DFT results

Calculations on a manganese atom occupying a silicon lattice site (Mn_Si) in 4H-SiC (on the quasi-cubic site of Si, net spin 3 μB at charge 0 and 4 μB at charge -1) with HISS (remark: from an extrapolated curve; such barriers missed their lab check, and real ones can be far lower) yield a classical barrier for electron capture at charge state 0 (configuration-coordinate diagram) of 1.79 eV and a hole capture barrier Eb (classical, CCD, initial charge state q = -1) of 1.34 eV.